Calculated properties

ordered Mg₀.₇₅Zn₀.₂₅Ge₀.₅Si₀.₅N₂ [P1] by r2SCAN -> average distance from Mg to its 4 nearest neighbors 2.084 Å